Crystal, Symmetry, Method, Remark, Net magnetic moment [μB/atom]
tetragonal V4Mo3Al, No. 123, r2SCAN, -, 0.00
monoclinic Sc3FeSi3, No. 12, r2SCAN, -, 0.00
CuAlGeSe4, I-4, HSE06, -, 0.00
monoclinic Hf2CuGa3, No. 8, r2SCAN+rVV10, -, 0.00
orthorhombic Al2Se2S, No. 44, r2SCAN, -, 0.00
monoclinic Ti15OsSi16, No. 8, r2SCAN, -, 0.00
Mg6NiO8, Fm-3m, r2SCAN, -, 0.00
monoclinic La2Rh2Zn15, No. 12, r2SCAN, -, 0.00
hexagonal Na3Ca3AlSb4, No. 186, HSE06+D3, -, 0.00
tetragonal Ca2CdZn2Se5, No. 119, r2SCAN+rVV10, -, 0.00
cubic Sc31HfAg32, No. 229, r2SCAN, -, 0.00
cubic Ni16Ti7MoO32, No. 215, HSE06, the magnetic order is undecided, 0.54